compound	space group	method	remark	result
tetragonal MgNi2Sc	P4/mmm	r2SCAN meta-GGA	-	elastic constant (C11) 139 GPa; elastic constant (C12) 89.1 GPa; elastic constant (C13) 82.1 GPa; elastic constant (C33) 136 GPa; elastic constant (C44) 53.0 GPa; elastic constant (C66) 72.1 GPa
K3SeF7	P4/mbm	r2SCAN shifted to the HSE06 gap	-	onset of direct absorption at 1 per μm 5.81 eV; calculated onset above band gap 0.23 eV; onset of direct absorption at 10 per μm 5.82 eV; direct absorption at 589 nm 0.00 per μm; efficiency of an ideal solar cell 0.5 μm thick by direct absorption 0.0 %
BiScSbO6	P-31c	r2SCAN meta-GGA	metallic, and in good metals electrons carry most of the heat	bulk over shear modulus 1.95; longitudinal sound speed 6.08 km/s; transverse sound speed 3.35 km/s; mean sound speed 3.74 km/s; Debye temperature 474 K; minimum lattice thermal conductivity 1.3 W/(m K)
tetragonal AlLa5Zn4	P4/mmm	r2SCAN meta-GGA	metallic, and in good metals electrons carry most of the heat	bulk over shear modulus 1.85; longitudinal sound speed 3.71 km/s; transverse sound speed 2.08 km/s; mean sound speed 2.31 km/s; Debye temperature 230 K; minimum lattice thermal conductivity 0.49 W/(m K)
tetragonal AuCu2Sb8Y4	I-42m	r2SCAN meta-GGA	-	wavelength (dip in reflectance) 720 nm; reflectance (dip in reflectance) 47 %
cubic CaS4Sc2	Fd-3m	r2SCAN meta-GGA	-	mean Bader basin volume (Ca) 15.3 Å³; mean Bader basin volume (Sc) 10.3 Å³; mean Bader basin volume (S) 32.8 Å³
orthorhombic CuIn3Ni	Imma	r2SCAN meta-GGA	-	absorption of a small sphere in water (400 to 700 nm) 14 μm²/μm³; absorption of a small sphere in water (700 to 1350 nm) 4.2 μm²/μm³
CuSi	Pnma	r2SCAN meta-GGA	-	energy of formation 0.08 eV per atom
hexagonal Ge2IrPtZn4	P-6m2	r2SCAN meta-GGA	-	plasma frequency 4.60 eV; rms Fermi velocity 8.72 ×10⁵ m/s; resistivity times mean free path 23.8 ×10⁻¹⁶ Ω m²; lowest plasma frequency 1.57 eV; highest plasma frequency 5.52 eV; resistivity times mean free path along best axis 16.9 ×10⁻¹⁶ Ω m²
rhombohedral AgBaF6	R-3m	r2SCAN meta-GGA	-	energy of formation -2.17 eV per atom
orthorhombic Cl4NaSc	Pbcn	r2SCAN+rVV10	-	shear modulus 11.3 GPa; Young's modulus 29.3 GPa; Poisson ratio 0.30; density 2.35 g/cm³; hydrostatic bulk modulus 23.0 GPa; universal anisotropy index 0.41
orthorhombic CdLi2O4Si	Pnma	r2SCAN+SOC	-	r2SCAN gap with the coupling 3.51 eV